First-principles data

compound; space group; theory; result; measured
BaPrAgSe2S; Cmcm; r²SCAN+rVV10; "minimum silver–sulfur bond distance d_min 2.59 Å; minimum silver–selenium bond distance d_min 2.63 Å; minimum praseodymium–sulfur bond distance d_min 2.88 Å; minimum barium–sulfur bond distance d_min 3.15 Å"; -
La5CS4; I4/m; r2SCAN; "imaginary dielectric function ε2 (interband only) at 3 eV 2.8; imaginary dielectric function ε2 (interband only) at 5 eV 4.6"; -
NiRhP₆ (nickel rhodium phosphide); C2/m, #12; HSE06; computed band gap Eg 0.00 eV; -
CsKMnI₄ (cesium potassium manganese iodide); P2₁/m, #11; r²SCAN+U+rVV10; Mn-projected spin moment magnitude from a calculation with spin-orbit coupling 4.49 μB; -
ZnCoPu₂O₈ (zinc cobalt plutonium oxide); Cmmm, #65; r²SCAN+U; "effective mass of electrons along the crystallographic c axis 1.3 m_0; effective mass of electrons along the crystallographic b axis 9.9 m_0"; -
CaRhAuGa₂ intermetallic; P4/nmm, #129; r2SCAN; density ρ 8.26 g/cm^3; -
Ca2NiCu; Amm2; r2SCAN; "CIELAB lightness 79; redness (a*) -1; CIELAB b* 4; chroma in the CIE L*a*b* colour space 4"; -
ZrRhAg₂ intermetallic; I4/mmm, #139; r2SCAN; "mean Bader charge on zirconium atoms 1.67 e; mean Bader charge on rhodium atoms -0.98 e; mean Bader charge on silver atoms -0.35 e"; -
ScMg₅Cu₆ intermetallic; Cmmm, #65; r2SCAN; "imaginary dielectric function ε2 (interband only) at 3 eV 7.3; imaginary dielectric function ε2 (interband only) at 5 eV 4.6"; -
Sr₃LaRhO₆ (strontium lanthanum rhodium oxide); R-3c, #167; r2SCAN; "rigidity modulus 56.5 GPa; Young's modulus E 145 GPa; ν 0.28; density ρ 6.11 g/cm^3; B 109 GPa; universal anisotropy factor AU 0.42"; -
UWB₄ (uranium tungsten boride); Pbam, #55; r2SCAN; computed band gap Eg 0.00 eV; -
La₃AgSnS₇ (lanthanum silver tin sulfide); P6₃, #173; r²SCAN + spin-orbit coupling; "VB spin splitting 29 meV; magnitude of the conduction-band spin splitting 8 meV"; -
BiCLa₂Mg; P4/mmm, #123; r²SCAN+rVV10; "CIELAB lightness 69; redness (a*) -2; CIELAB b* 0.00; chroma in the CIE L*a*b* colour space 2"; -
PbZnUO5; C2/c; r²SCAN shifted to the HSE06 gap; "refractive index n (λ → ∞) 2.12; high-frequency dielectric constant 4.47; refractive index at a wavelength of 589 nm 2.18; long-wavelength Δn 0.138; birefringence (λ = 589 nm) 0.143; Vd 23"; -
V₆NiAs (vanadium nickel arsenide); Pm-3, #200; r2SCAN; volume 12.9 Å³ per atom; -
Mg₃Ag₂ intermetallic; I4/mmm, #139; r2SCAN; "CIELAB lightness 91; redness (a*) -1; CIELAB b* 0.00; chroma in the CIE L*a*b* colour space 1"; -
ScCuAl intermetallic; P-62m, #189; r2SCAN; "stiffness coefficient c11 183 GPa; stiffness coefficient c12 43.6 GPa; stiffness coefficient c13 96.9 GPa; stiffness coefficient c33 109 GPa; stiffness coefficient c44 95.5 GPa"; -
AuCu₂PtTi₂Zn₂; P-4m2, #115; r2SCAN; "electric field gradient Vzz at Ti -1.14 ×10²¹ V/m²; EFG asymmetry (Ti) 0.58; modulus of the titanium nuclear quadrupole coupling e²Qq/h 6.81 MHz; highest NQR transition frequency for Ti 1.41 MHz; electric field gradient Vzz at Zn -0.91 ×10²¹ V/m²; EFG asymmetry (Zn) 0.39"; -
KTlPaCl₆ (potassium thallium protactinium chloride); P-31c, #163; r²SCAN+rVV10; net magnetic moment μ 0.11 μB per atom; -
Cl₂FY; Immm, #71; r²SCAN+rVV10; "m*_DOS,h 5.0 m_0; valence band effective density of states Nv at 300 K 2.8e+20 per cm³; splitting of the top two valence bands 0.04 eV"; -
La₃CrTi₃O₁₂ (lanthanum chromium titanium oxide); P1, #1; r²SCAN+U; "mean Bader charge on lanthanum atoms 2.16 e; mean Bader charge on chromium atoms 1.89 e; mean Bader charge on titanium atoms 2.37 e; mean Bader charge on oxygen atoms -1.29 e"; -
La3IrZn; Fmmm; r2SCAN; volume 26.8 Å³ per atom; -
NiO₆Sr₂Te; I4/m, #87; r²SCAN+U; "relative change in magnetic moment per unit volumetric strain, (dM/M)/(dV/V) 0.02; B 144 GPa"; -
Li₂ZnSn intermetallic; Fm-3m, #225; r2SCAN; "imaginary dielectric function ε2 (interband only) at 3 eV 7.5; imaginary dielectric function ε2 (interband only) at 5 eV 4.2"; -
Tutton salt Cs₂Fe(SO₄)₂·6H₂O; -; r²SCAN+U; "rigidity modulus 8.7 GPa; Young's modulus E 23.5 GPa; ν 0.35; density ρ 2.82 g/cm^3; B 25.4 GPa; universal anisotropy factor AU 0.84"; density 2.791 g/cm³ (293 K)
NiPdSn intermetallic; P2₁/m, #11; r2SCAN; "imaginary dielectric function ε2 (interband only) at 3 eV 11; imaginary dielectric function ε2 (interband only) at 5 eV 8.4"; -
TlMnAs3S6; P31c; r2SCAN; "linear pressure coefficient of Eg -142 meV/GPa; computed volumetric deformation potential of the energy gap 2.08 eV; computed volume deformation potential of the minimum direct band gap 2.03 eV; relative change in magnetic moment per unit volumetric strain, (dM/M)/(dV/V) 0.04; B 14.6 GPa"; -
Bi₂SbTe₃; P-3m1, #164; r²SCAN+rVV10; "CIELAB lightness 88; redness (a*) -1; CIELAB b* -3; chroma in the CIE L*a*b* colour space 3"; -
CaLaPdZn; F-43m; r2SCAN; "optical reflectivity R at 450 nm 41 %; optical reflectivity R at 550 nm 52 %; optical reflectivity R at 633 nm 40 %; optical reflectivity R at 650 nm 37 %"; -
AsCl₆Rb; F-43m, #216; r²SCAN+rVV10; "energy above the convex hull 23 meV atom⁻¹; E_coh 2.58 eV/atom; density ρ 2.68 g/cm^3"; -
Nd₃O₈Se₂Ti₃; P2₁/m, #11; r²SCAN+U; "electron DOS effective mass 2.6 m_0; conduction band effective density of states Nc at 300 K 1e+20 per cm³; gap to the next-higher conduction band in the same spin channel 0.01 eV; hole effective mass 24 m_0; m*_DOS,h 8.3 m_0; valence band effective density of states Nv at 300 K 6e+20 per cm³"; -
AlAsO₆V; P4₂nm, #102; r²SCAN+U; "mean atoms-in-molecules (AIM) basin volume for Al 3.2 Å³; mean atoms-in-molecules (AIM) basin volume for V 6.7 Å³; mean atoms-in-molecules (AIM) basin volume for As 5.8 Å³; mean atoms-in-molecules (AIM) basin volume for O 11.2 Å³"; -